Calculated properties

| crystal | space group | functional | result |
|---|---|---|---|
| ScMgPt2 | Cmmm, No. 65 | r²SCAN | R at λ = 450 nm 49 %; R at λ = 550 nm 64 %; R at λ = 633 nm 69 %; R at λ = 650 nm 70 % |
| TaMo7 | Cmmm, No. 65 | r²SCAN | unscreened Drude ħω_p 7.76 eV; energy of the lowest-lying plasmon 11.08 eV; solar absorptance α_s (opaque) 34 %; T_lum (film thickness 10 nm) 14 %; width of the hyperbolic region 0.00 eV; average interband ε₂ between 800 and 2500 nm 28 |
| Ta2Cr2CoNi | Amm2 | r²SCAN | calculated band gap in the presence of spin-orbit coupling 0.00 eV |
| Y7Pd2S2 | Imm2, No. 44 | r²SCAN | mean atoms-in-molecules (AIM) charge on Y 1.33 e; mean atoms-in-molecules (AIM) charge on Pd -2.79 e; mean atoms-in-molecules (AIM) charge on S -1.69 e |
| RbCu2I3 | Cmcm, No. 63 | HSE06 | calculated minimum direct band gap 3.59 eV; calculated band gap in the presence of spin-orbit coupling 3.38 eV; calculated min. direct gap (incl. SOC) 3.38 eV |
| C10H17NO3 | P21 | r2SCAN+rVV10 | energy offset between the first and second valence bands 0.00 eV |
| Zr2Fe2Ge2C | C2/m, No. 12 | r²SCAN | ħω_p 2.32 eV; √⟨v_F²⟩ 3.33 ×10⁵ m/s; product of electrical resistivity ρ and carrier mean free path λ 32.6 ×10⁻¹⁶ Ω m²; ħω_p,min 2.07 eV; ω_p,max 2.59 eV; ρλ product along the best axis 27.0 ×10⁻¹⁶ Ω m² |
| Gd6NiCl10 | P-1 | r2SCAN+rVV10 | magnetic moment per atom 0.00 μ_B/atom |